Computed values

Ni5(PO4)4 (P-1, triclinic); DFT (r2SCAN); crystal density: 4.22 g cm⁻³; ΔE vs. competing phases: 53 meV atom⁻¹; cohesive energy: 5.10 eV per atom; total density of states (TDOS) at E_F: 0.20 per eV per atom
Sr5MgNb36O96 (C2, monoclinic); DFT (r2SCAN); crystal density: 4.99 g cm⁻³; ΔE vs. competing phases: 26 meV atom⁻¹; cohesive energy: 6.68 eV per atom
AgZn2AlS4 (I-42m); DFT (r2SCAN); crystal density: 4.01 g cm⁻³; ΔE vs. competing phases: 13 meV atom⁻¹; cohesive energy: 3.59 eV per atom
Tb4Pb2C (I4/mmm); DFT (r2SCAN); crystal density: 9.40 g cm⁻³; ΔE vs. competing phases: -13 meV atom⁻¹; total density of states (TDOS) at E_F: 0.08 per eV per atom
Mg2Rh3Bi (P-3m1, trigonal); DFT (r2SCAN); crystal density: 9.80 g cm⁻³; ΔE vs. competing phases: 25 meV atom⁻¹; cohesive energy: 4.10 eV per atom; total density of states (TDOS) at E_F: 0.39 per eV per atom
TiCdAl2 (P4/mmm); DFT (r2SCAN); crystal density: 5.30 g cm⁻³; ΔE vs. competing phases: 102 meV atom⁻¹; cohesive energy: 3.49 eV per atom; total density of states (TDOS) at E_F: 0.33 per eV per atom
Ho5SiS4 (I4/m, tetragonal); DFT (r2SCAN); crystal density: 7.62 g cm⁻³; ΔE vs. competing phases: -1 meV atom⁻¹; total density of states (TDOS) at E_F: 0.32 per eV per atom
Sn2Se3 (P-3m1); r2SCAN+rVV10; crystal density: 6.03 g cm⁻³; ΔE vs. competing phases: 24 meV atom⁻¹; cohesive energy: 3.44 eV per atom; total density of states (TDOS) at E_F: 0.32 per eV per atom